Ag3Sc3SnSe8 (silver scandium tin selenide) in R-3m, No. 166 by r2SCAN meta-GGA -> Pugh's ductility index (B/G) 2.95, speed of sound (longitudinal) 3.82 km s⁻¹, transverse acoustic velocity 1.85 km s⁻¹, average sound velocity 2.07 km s⁻¹, Debye temperature 216 K, minimum phonon thermal conductivity 0.51 W/(m·K)
MnRuRhSn intermetallic in F-43m, No. 216 by r2SCAN meta-GGA -> occupation n_3d per Mn atom 5.5, EF-referenced center of mass of the occupied Mn 3d partial DOS -2.98 eV, occupation n_4d per Ru atom 7.7, EF-referenced center of mass of the occupied Ru 4d partial DOS -2.27 eV, occupation n_4d per Rh atom 8.5, EF-referenced center of mass of the occupied Rh 4d partial DOS -2.85 eV
Y4RuAl in C2/c by r2SCAN meta-GGA -> mean Bader charge on yttrium atoms 1.19 e, mean Bader charge on ruthenium atoms -2.48 e, mean Bader charge on aluminum atoms -2.27 e
Sn2SbO6 in P42/mnm by r2SCAN meta-GGA -> occupation n_5s per Sn atom 0.7, EF-referenced center of mass of the occupied Sn 5s partial DOS -9.39 eV, occupation n_5p per Sn atom 0.9, EF-referenced center of mass of the occupied Sn 5p partial DOS -7.04 eV, occupation n_5s per Sb atom 1.2, EF-referenced center of mass of the occupied Sb 5s partial DOS -9.04 eV